Calculated properties

r2SCAN predicts that Sr2Au4Ga3Ge [C222] has a DOS near EF (about ±0.4 eV) of 0.391 states/eV per atom.
HSE06 predicts that a molybdenum substitutional on tantalum in TaWSi [Pnma, #62] (1 in 8) (remark: doubtful: the cell isn't fully relaxed) has a DOS near EF (about ±0.4 eV) of 0.466 states/eV per atom.
BEEF-vdW gives Sc8Sn2Se3S3 [C2/m] a DOS near EF (about ±0.4 eV) of 0.490 states/eV per atom.
r2SCAN gives GdPdSn [P-62m, #189] a DOS near EF (about ±0.4 eV) of 0.337 states/eV per atom, a spin polarization ratio near the Fermi energy of 2.48 % and a max. atomic spin moment ms of 6.842 μB.